ordered V5Sn1.5Si1.5 (P-62m), constrained to the V10Ge3Si3 lattice
functional: r²SCAN
calculated band gap: 0.00 eV

ordered Sn0.5Ge0.5O2, 2D form, uniaxially strained by -0.8% along a shortest lattice vector
functional: GGA-PBEsol
ionization potential: 8.51 eV

InCu3O2 (R-3m)
functional: GGA-PBE
remark: doubtful: it includes the strain energy of another functional's geometry
enthalpy of formation: -0.43 eV per atom

AgSi3 (P-6m2)
functional: LDA
remark: doubtful
DOS within ~0.2 eV of EF: 0.386 states/eV per atom
average Fermi velocity: 9.746 10⁵ m/s

CaSrSn2O6 (P4/mmm)
functional: rigid-ion Morse (force field)
mean atomic volume: 13.2 A^3/atom

Ag2Cu2Al (R3m), under biaxial strain of -0.8% in the (0001) plane
functional: GGA-PBEsol
out-of-plane strain ε⊥ for the (0001) orientation: 0.659 %

MoS2, sheet, on the lattice of MoSe2
functional: HSE
calculated band gap: 1.42 eV

ordered Mg0.5Zn0.5Se (R3m)
functional: GGA-PBEsol
elastic modulus C33: 97.08 GPa
elastic modulus C44: 15.95 GPa
hole effective mass (harmonic mean over directions): 0.300 m_e

In2TeS (Fmmm), +3% biaxial strain in the (010) plane
functional: r²SCAN
cell parameter a: 7.195 Å
unit cell dimension b: 11.52 Å
lattice parameter c: 12.12 Å
crystal density: 5.146 g/cm3
average nearest-neighbor distance ⟨dNN⟩: 2.864 Å
shortest Te–neighbor distance in the first coordination shell: 2.836 Å

TlIn3SbBi3 (Amm2)
functional: r²SCAN
mean atomic volume: 31.0 A^3/atom

Ge5Si (P3m1), -2% biaxial strain in the (0001) plane
functional: GGA-PBEsol
cell parameter a: 3.911 Å
lattice parameter c: 9.842 Å
crystal density: 4.983 g/cm3
average nearest-neighbor distance ⟨dNN⟩: 2.408 Å
shortest Si–neighbor distance in the first coordination shell: 2.396 Å
d_max from Si to its first coordination shell: 2.401 Å

Sr4As2O (I4/mmm)
functional: r2SCANh
calculated band gap: 2.05 eV

Cd2SeS (P-4m2), +1.5% biaxial strain in the (001) plane
functional: HSEsol
calculated smallest direct gap: 1.512 eV

VReS4 (P-6m2)
functional: PBE+D3(BJ)
enthalpy of formation: -0.71 eV per atom

In2Ga2AlAs5 (R3m), R3m configuration, 29% heteroatomic pairs
functional: MACE-MPA-0 (machine-learned potential)
mean atomic volume: 26.0 A^3/atom

MgP2SnS6, sheet, +1.6% biaxial strain in its plane
functional: r²SCAN
hole effective mass (harmonic mean over directions): 0.832 m_e
strain-induced change in total energy: 3.868 meV atom⁻¹
mean in-plane 2D stress (positive = tensile): 1.131 N/m